DFT results

Ba2Sr2Y2Cu6O13 (space group No. 42) was studied in r2SCAN meta-GGA, where its single-crystal elastic constant C44 equals 37.7 GPa, its single-crystal elastic constant C55 equals 26.7 GPa and its single-crystal elastic constant C66 equals 82.8 GPa.
Within r2SCAN meta-GGA, URh2B2C (space group No. 139) is found to have a D(EF) of 0.27 per eV per atom.